With r2SCAN+U, we obtain for rhombohedral K2PuNb3O12 (R-3m) a field gradient Vzz (K) of 0.72 ×10²¹ V/m², a field gradient's asymmetry (K) of 0.00, a quadrupole coupling size (K) of 1.05 MHz, a highest NQR line (K) of 0.525 MHz, a field gradient Vzz (Nb) of 12.8 ×10²¹ V/m² and a field gradient's asymmetry (Nb) of 0.05.
Calculations on monoclinic BiSb3Se6 (P21/m) with r2SCAN+rVV10 yield a shear modulus of 9.7 GPa, a Young's modulus of 26.3 GPa, a Poisson ratio of 0.36, a density of 6.13 g/cm³, a hydrostatic bulk modulus of 27.8 GPa and a universal anisotropy index of 7.5.
With r2SCAN+U shifted to the HSE06 gap, we obtain for monoclinic Ba3CrTa2O9 (C2/m) a refractive index at long wavelengths of 2.11, an electronic permittivity of 4.46, a refractive index at 589 nm of 2.17, a birefringence at long wavelengths of 0.030, a birefringence at 589 nm of 0.038 and an onset of direct absorption at 1 per μm of 3.43 eV.
Calculations on Mn3Cr3O8 (C2/m) with r2SCAN+U yield a magnetisation of 0.23 T.
Calculations on hexagonal Zr3Co2PtAl3 (P-62m) with DFT (r2SCAN) yield a field gradient Vzz (Zr) of 4.37 ×10²¹ V/m², a field gradient's asymmetry (Zr) of 0.69, a quadrupole coupling size (Zr) of 18.6 MHz, a highest NQR line (Zr) of 5.18 MHz, a field gradient Vzz (Co) of 9.82 ×10²¹ V/m² and a field gradient's asymmetry (Co) of 0.00.
Calculations on tetragonal Ag2Zn (I4/mmm) with DFT (r2SCAN) yield a unscreened plasma energy of free electrons of 9.03 eV, a least unscreened plasma energy over polarisations of 8.17 eV, a plasmonic quality −ε1/ε2 at 633 nm of 7.4, a sunlight absorbed by an opaque piece of 12 %, a daylight through a 10 nm film of 52 % and a width of hyperbolic range of 0.00 eV.
With DFT (r2SCAN), we obtain for orthorhombic CaO2 (calcium peroxide) (Immm) a mean Bader basin volume (Ca) of 11.6 Å³ and a mean Bader basin volume (O) of 13.2 Å³.
With r2SCAN+U, we obtain for rhombohedral BaPuBr6 (R-3) a band centre from the valence band top (filled shells, Br 4p) of -1.13 eV.
Calculations on rhombohedral Ba10N5ICl4 (R-3m) with r2SCAN+rVV10 yield a distance to the next valence band of 0.00 eV.
Calculations on CaNb2F12 (C2) with r2SCAN+rVV10 yield a bulk modulus of 18 GPa.
Calculations on tetragonal TaGaAl2 (I4/mmm) with DFT (r2SCAN) yield a states at the Fermi level of 0.13 per eV per atom.
With DFT (r2SCAN), we obtain for CoIr4Ga3 (I4/mmm) a nearest neighbours (Ir–Ga) of 2.58 Å and a nearest neighbours (Co–Ir) of 2.61 Å.